HSE06 ΔSCF on r²SCAN geometries gives an In atom (with a share of the trapped electrons; neighbours O at 2.23, 2.25, 2.28 and 2.30 Å; nearest metal Zn at 3.10 Å; 1.66 Å from the defect) at an O vacancy with one H 3.3 Å away (charge -1; as H on metal; the missing O was bonded to 3 In and 1 Zn; the metals nearest to the vacant site are In at 1.7 Å, In at 2.1 Å, In at 2.5 Å, In at 2.7 Å and Zn at 3.7 Å) in a-InGaZnO (In:Ga:Zn = 3:1:2) (remark: not checked against measurements; a learned potential made the glass; it may ionize in a larger cell; metals trap two of the electrons, and in HSE06 such forms are almost never as stable as charge +1; without the cell's charged background, about 0.2 eV higher per unit of positive charge) a ΔBE(In 3d) relative to the In mean in the defect-free film of -0.53 eV.

ωB97M-V//ωB97X-D3(BJ) gives the gas-phase ion-pair formation e⁻ + Cr(CO)5(CNMe) → Cr(CO)5⁺ + CNMe⁻ (as loosely held pieces) + e⁻ (CNMe: methyl isocyanide) (remark: not checked against measurements; far from the other functionals; the double hybrid and the other functionals disagree; a ground state's spin is unsure) a thermochemical threshold at 0 K of 9.49 eV.

rev-vdW-DF2 gives the reaction Rh(cyclo[CCH2CH2CHCHCH2CH2CH])(EtCp)* → Rh(EtCp)* + cyclo[CCH2CH2CHCHCH2CH2CH]* on Rh(100) (remark: this method puts whole depositions too far uphill; an adsorbate's ring lies on the surface, and has nearly left its metal) a surface reaction energy ΔE, each adsorbate in its own cell of -0.13 eV.

r2SCAN gives diffusion of interstitial He in tungsten (space group Pm-3n) (at the highest-energy saddle point for 3D diffusion, He coordinated by 5 W) (remark: rough, from a coarse k-mesh) a trace of the relaxation volume tensor of 4.9 Å3.

DD-RSH-CAM predicts that the point defect Au_i in rhombohedral lanthanum aluminate (remark: a lower state may be missing; this method missed its lab check on levels) has an emission linewidth at 300 K for electron capture by the +2 charge state of 0.84 eV.

optB86b-vdW on r²SCAN geometries gives vacancy-mediated Pt diffusion in divanadium nitride (space group P-31m) (substituting for V, as a complex with a vacant V site) (remark: not checked against measurements) an Eb(solute–vacancy), with Eb > 0 for attraction of 0.54 eV.

r2SCAN predicts that Si (space group P63/mmc) (hexagonal-diamond structure, in shear on (0001) along [1-100], other stresses relaxed) has a true (Cauchy) shear stress when sheared by 21% of 9.65 GPa, a true (Cauchy) shear stress when sheared by 24.5% of 10.1 GPa, a true (Cauchy) shear stress when sheared by 28% of 10.3 GPa, a true (Cauchy) shear stress when sheared by 31.5% of 10.2 GPa and a true (Cauchy) shear stress when sheared by 35% of 9.57 GPa.

DD-PBE0 on HSE06 geometries predicts that the point defect Pb_Si in beta-silicon nitride (charge -1, spin 1/2, about Cs symmetry, nucleus: Si with 4 N at 1.66 to 1.76 Å, 3.22 Å from the atom with the most spin, mean of 2 alike) (remark: this charge is never the stable one) has a site spin magnetisation (Voronoi-cell integration) of 0.006 electrons.

harmonic transition-state theory on r²SCAN+rVV10//rev-vdW-DF2 gives acac loss from adsorbed Ru(acac)2(CO)2, giving Ru(acac)(CO)2* and acac*, over Ru(0001) at a precoverage of 7.5 O atoms per nm² (1.59 nm² cell, acac: acetylacetonate) (remark: the same calculation in rev-vdW-DF2 missed its lab check on clean surfaces' barriers; any barrier to entering the layer is left out; only an estimate, as no saddle converged; may be too fast, as any rise to the separated fragments isn't counted) a log₁₀ of the reaction probability per gas-surface collision at 300 °C, without blocking by the layer of 0.0.

r²SCAN+rVV10 gives WF6 adsorbed on GaN(10-10), with one OH on each top Ga and one H on each top N (coverage 1.01 per nm², reacted: WOF6 (with O from the surface, on Ga)) (remark: not checked against measurements; other products may be lower) an E_ads for reactive adsorption from the gas phase (negative if exothermic) of -1.51 eV.

transition-state theory on r²SCAN+rVV10 gives the reaction Si-O + HCl → Si-Cl + H-O of one molecule with one Si-O bond in x = 1.5 composition of a-SiOₓ modeled by Si44O66 (one reaction site chosen for its low-lying saddle point, scissile bond 1.66 Å, target Si with a first shell of 3 O and 1 Si, leaving O shared by 2 Si at an angle of 121°) (remark: not checked against measurements; the glass is a bond-switching model; rough, as the saddle's unstable mode wasn't resolved; a higher saddle may lie on the way; no tunnelling or back reaction) a log10 of the attempt frequency in s⁻¹ at 900 °C, including the zero-point energy factor of 12.3.

PBEsol on HSE06 geometries predicts that the Y_Zr-H_i associate in HZO (space group Pc) (polar orthorhombic phase, Hf and Zr in alternate (001) planes, charge -1, spin 1/2, about C1 symmetry, nucleus: Zr with 7 O at 2.04 to 2.31 Å, 3.55 Å from the atom with the most spin) (remark: not checked against measurements; this charge is never the stable one) has a quadrupolar coupling constant of ⁹¹Zr of 21.3 MHz.